Calculated properties

mBEEF gives Sn5PbSe2S4 [C2, No. 5] (remark: doubtful: the cell and its end members may not have kept one structure) an energy of mixing from PbSn5Se6 and PbSn5S6 in the C2/m structure of -2.550 meV/atom.
GGA-PBEsol gives Sn5PbSeS5 [P1, No. 1] (remark: doubtful: the cell and its end members may not have kept one structure) an energy of mixing from PbSn5Se6 and PbSn5S6 in the C2/m structure of 3.093 meV/atom.